First-principles data

crystal & system & functional & remark & +1/0 CTL relative to the InP VBM [eV] & 0/-1 CTL relative to the InP VBM [eV] \\
\hline
P vacancy with added O near the interface of Al$_{2}$O$_{3}$ on In-terminated InP(001) & 2.0 Å into the InP from interface 1, the upper cation-terminated (001) face of InP against Al2O3 & HISS & one site in one model; a metastable level in HSE06; includes a wider rearrangement of the stack; the same calculation in HSE06 missed its lab check & 1.51 & 1.06 \\